First-principles data

Compound	Symmetry	Case	Method	Remark	Ionization energy [eV]	measured
CsHO	Pnma	(100)-oriented surface, 8.8 Å film	r²SCAN+rVV10	-	3.79	-
zinc selenide	R3m	(11-20)-oriented surface, 4.0 Å film	r²SCAN	-	6.23	ZnSe (F-43m): ionisation energy = 6.7 eV (approximate value)
HgZn2Se3	Cc	(010)-oriented surface, 6.2 Å film	HSE06	-	6.10	-
Cd2ZnSeTe2	Cm	(010)-oriented surface, 4.4 Å film	GGA-PBEsol	-	5.48	-
MoSSe	R3m	2D sheet, 4 layers	rVV10	doubtful	4.58	-
Rb2NiCl5	I4mm	(100)-oriented surface, 10.5 Å film	GGA-PBEsol	-	6.24	-
alpha-zirconium diiodide	-	2D sheet, 1 layer	r²SCAN+D3(BJ)	-	4.31	-
Mg2BrI3	Pm	2D sheet, 2 layers	r²SCAN+rVV10	-	6.65	-